## CuPdSe in C2/m, No. 12
DFT-r2SCAN results
Drude plasma frequency: 3.83 eV
r.m.s. Fermi speed: 4.23 ×10⁵ m/s
product of electrical resistivity ρ and carrier mean free path λ: 15.2 ×10⁻¹⁶ Ω m²
ω_p,min: 3.39 eV
maximum plasma frequency: 4.47 eV
product of resistivity and electron mean free path along the most favourable axis: 12.5 ×10⁻¹⁶ Ω m²

## Sc7SiS5 in Cmcm
DFT-r2SCAN results
Drude plasma frequency: 2.33 eV
r.m.s. Fermi speed: 2.53 ×10⁵ m/s
product of electrical resistivity ρ and carrier mean free path λ: 25.1 ×10⁻¹⁶ Ω m²
ω_p,min: 1.91 eV
maximum plasma frequency: 2.57 eV
product of resistivity and electron mean free path along the most favourable axis: 21.1 ×10⁻¹⁶ Ω m²

## LiTh2Ir4Si3 in P-4m2, No. 115
DFT-r2SCAN results
Drude plasma frequency: 3.17 eV
r.m.s. Fermi speed: 3.36 ×10⁵ m/s
product of electrical resistivity ρ and carrier mean free path λ: 18.3 ×10⁻¹⁶ Ω m²
ω_p,min: 2.82 eV
maximum plasma frequency: 3.33 eV
product of resistivity and electron mean free path along the most favourable axis: 16.9 ×10⁻¹⁶ Ω m²

## La3Pd4Ga2 in C2/m, No. 12
DFT-r2SCAN results
Drude plasma frequency: 3.18 eV
r.m.s. Fermi speed: 3.41 ×10⁵ m/s
product of electrical resistivity ρ and carrier mean free path λ: 18.4 ×10⁻¹⁶ Ω m²
ω_p,min: 2.49 eV
maximum plasma frequency: 3.64 eV
product of resistivity and electron mean free path along the most favourable axis: 14.5 ×10⁻¹⁶ Ω m²

## Sr2CoAsN in P4/mmm, No. 123
DFT-r2SCAN results
Drude plasma frequency: 2.89 eV
r.m.s. Fermi speed: 3.19 ×10⁵ m/s
product of electrical resistivity ρ and carrier mean free path λ: 25.1 ×10⁻¹⁶ Ω m²
ω_p,min: 1.87 eV
maximum plasma frequency: 4.25 eV
product of resistivity and electron mean free path along the most favourable axis: 20.6 ×10⁻¹⁶ Ω m²

## Nb6FeIr in Pm-3, No. 200
DFT-r2SCAN results
Drude plasma frequency: 3.13 eV
r.m.s. Fermi speed: 2.66 ×10⁵ m/s
product of electrical resistivity ρ and carrier mean free path λ: 14.6 ×10⁻¹⁶ Ω m²

## Sc5Zr4N10 in C2/m, No. 12
DFT-r2SCAN results
Drude plasma frequency: 2.73 eV
r.m.s. Fermi speed: 5.47 ×10⁵ m/s
product of electrical resistivity ρ and carrier mean free path λ: 37.0 ×10⁻¹⁶ Ω m²
ω_p,min: 2.30 eV
maximum plasma frequency: 3.19 eV
product of resistivity and electron mean free path along the most favourable axis: 28.7 ×10⁻¹⁶ Ω m²

## Y3Mg2RhPt2Zn in Amm2, No. 38
DFT-r2SCAN results
Drude plasma frequency: 3.09 eV
r.m.s. Fermi speed: 3.79 ×10⁵ m/s
product of electrical resistivity ρ and carrier mean free path λ: 20.9 ×10⁻¹⁶ Ω m²
ω_p,min: 2.65 eV
maximum plasma frequency: 3.83 eV
product of resistivity and electron mean free path along the most favourable axis: 13.0 ×10⁻¹⁶ Ω m²

## La2Au4Sn3Ge in P-4m2, No. 115
DFT-r2SCAN results
Drude plasma frequency: 4.07 eV
r.m.s. Fermi speed: 6.40 ×10⁵ m/s
product of electrical resistivity ρ and carrier mean free path λ: 20.8 ×10⁻¹⁶ Ω m²
ω_p,min: 3.16 eV
maximum plasma frequency: 4.45 eV
product of resistivity and electron mean free path along the most favourable axis: 17.7 ×10⁻¹⁶ Ω m²

## Yb2CoOsO6 in P-1, No. 2
r2SCAN+U results
Drude plasma frequency: 0.41 eV
r.m.s. Fermi speed: 0.24 ×10⁵ m/s
product of electrical resistivity ρ and carrier mean free path λ: 81.6 ×10⁻¹⁶ Ω m²
ω_p,min: 0.17 eV
maximum plasma frequency: 0.65 eV
product of resistivity and electron mean free path along the most favourable axis: 37.5 ×10⁻¹⁶ Ω m²

## Sr3Ir2Ga2 in Pbcm, No. 57
DFT-r2SCAN results
Drude plasma frequency: 1.83 eV
r.m.s. Fermi speed: 2.93 ×10⁵ m/s
product of electrical resistivity ρ and carrier mean free path λ: 46.2 ×10⁻¹⁶ Ω m²
ω_p,min: 1.61 eV
maximum plasma frequency: 2.16 eV
product of resistivity and electron mean free path along the most favourable axis: 34.6 ×10⁻¹⁶ Ω m²

## Mg2B in R-3m, No. 166
DFT-r2SCAN results
Drude plasma frequency: 5.86 eV
r.m.s. Fermi speed: 8.70 ×10⁵ m/s
product of electrical resistivity ρ and carrier mean free path λ: 13.5 ×10⁻¹⁶ Ω m²
ω_p,min: 5.13 eV
maximum plasma frequency: 6.19 eV
product of resistivity and electron mean free path along the most favourable axis: 12.3 ×10⁻¹⁶ Ω m²

## Hf3Zn11 in Immm, No. 71
DFT-r2SCAN results
Drude plasma frequency: 3.57 eV
r.m.s. Fermi speed: 4.29 ×10⁵ m/s
product of electrical resistivity ρ and carrier mean free path λ: 18.5 ×10⁻¹⁶ Ω m²
ω_p,min: 3.38 eV
maximum plasma frequency: 3.68 eV
product of resistivity and electron mean free path along the most favourable axis: 17.6 ×10⁻¹⁶ Ω m²

## Ir5CuZn6 in Cmmm, No. 65
DFT-r2SCAN results
Drude plasma frequency: 5.07 eV
r.m.s. Fermi speed: 5.15 ×10⁵ m/s
product of electrical resistivity ρ and carrier mean free path λ: 11.5 ×10⁻¹⁶ Ω m²
ω_p,min: 4.22 eV
maximum plasma frequency: 5.95 eV
product of resistivity and electron mean free path along the most favourable axis: 9.17 ×10⁻¹⁶ Ω m²

## LaPtAl3 in Pnma, No. 62
DFT-r2SCAN results
Drude plasma frequency: 3.30 eV
r.m.s. Fermi speed: 4.86 ×10⁵ m/s
product of electrical resistivity ρ and carrier mean free path λ: 23.4 ×10⁻¹⁶ Ω m²
ω_p,min: 2.25 eV
maximum plasma frequency: 4.72 eV
product of resistivity and electron mean free path along the most favourable axis: 11.4 ×10⁻¹⁶ Ω m²

## Cu4Zn5Al in C2/m
DFT-r2SCAN results
Drude plasma frequency: 7.02 eV
r.m.s. Fermi speed: 10.1 ×10⁵ m/s
product of electrical resistivity ρ and carrier mean free path λ: 10.6 ×10⁻¹⁶ Ω m²
ω_p,min: 5.87 eV
maximum plasma frequency: 7.81 eV
product of resistivity and electron mean free path along the most favourable axis: 9.07 ×10⁻¹⁶ Ω m²

## HfZr12Al3 in P4/mmm, No. 123
DFT-r2SCAN results
Drude plasma frequency: 2.77 eV
r.m.s. Fermi speed: 2.55 ×10⁵ m/s
product of electrical resistivity ρ and carrier mean free path λ: 17.5 ×10⁻¹⁶ Ω m²
ω_p,min: 2.32 eV
maximum plasma frequency: 2.97 eV
product of resistivity and electron mean free path along the most favourable axis: 15.2 ×10⁻¹⁶ Ω m²

## L21 Co2NbGa
DFT-r2SCAN results
Drude plasma frequency: 3.07 eV
r.m.s. Fermi speed: 4.88 ×10⁵ m/s
product of electrical resistivity ρ and carrier mean free path λ: 25.7 ×10⁻¹⁶ Ω m²
transport spin polarization: 100 %

## Sr5Zn2Al in I4/mcm
DFT-r2SCAN results
Drude plasma frequency: 2.33 eV
r.m.s. Fermi speed: 3.81 ×10⁵ m/s
product of electrical resistivity ρ and carrier mean free path λ: 35.7 ×10⁻¹⁶ Ω m²
ω_p,min: 1.42 eV
maximum plasma frequency: 2.67 eV
product of resistivity and electron mean free path along the most favourable axis: 27.6 ×10⁻¹⁶ Ω m²

## TlCu4S3 in P4/mmm, No. 123
DFT-r2SCAN results
Drude plasma frequency: 2.22 eV
r.m.s. Fermi speed: 2.78 ×10⁵ m/s
product of electrical resistivity ρ and carrier mean free path λ: 28.4 ×10⁻¹⁶ Ω m²
ω_p,min: 1.23 eV
maximum plasma frequency: 2.58 eV
product of resistivity and electron mean free path along the most favourable axis: 21.5 ×10⁻¹⁶ Ω m²

## MoGaGe in Fdd2
DFT-r2SCAN results
Drude plasma frequency: 3.44 eV
r.m.s. Fermi speed: 3.45 ×10⁵ m/s
product of electrical resistivity ρ and carrier mean free path λ: 15.1 ×10⁻¹⁶ Ω m²
ω_p,min: 3.37 eV
maximum plasma frequency: 3.55 eV
product of resistivity and electron mean free path along the most favourable axis: 14.8 ×10⁻¹⁶ Ω m²

## Ca5YIn6 in Immm
DFT-r2SCAN results
Drude plasma frequency: 4.93 eV
r.m.s. Fermi speed: 7.62 ×10⁵ m/s
product of electrical resistivity ρ and carrier mean free path λ: 16.1 ×10⁻¹⁶ Ω m²
ω_p,min: 4.66 eV
maximum plasma frequency: 5.19 eV
product of resistivity and electron mean free path along the most favourable axis: 14.8 ×10⁻¹⁶ Ω m²

## Hf3Co2 in Immm
DFT-r2SCAN results
Drude plasma frequency: 3.74 eV
r.m.s. Fermi speed: 3.05 ×10⁵ m/s
product of electrical resistivity ρ and carrier mean free path λ: 11.9 ×10⁻¹⁶ Ω m²
ω_p,min: 3.36 eV
maximum plasma frequency: 3.94 eV
product of resistivity and electron mean free path along the most favourable axis: 10.9 ×10⁻¹⁶ Ω m²

## LaMn4B4 in P2/c
DFT-r2SCAN results
Drude plasma frequency: 1.58 eV
r.m.s. Fermi speed: 1.50 ×10⁵ m/s
product of electrical resistivity ρ and carrier mean free path λ: 32.2 ×10⁻¹⁶ Ω m²
ω_p,min: 1.50 eV
maximum plasma frequency: 1.66 eV
product of resistivity and electron mean free path along the most favourable axis: 31.1 ×10⁻¹⁶ Ω m²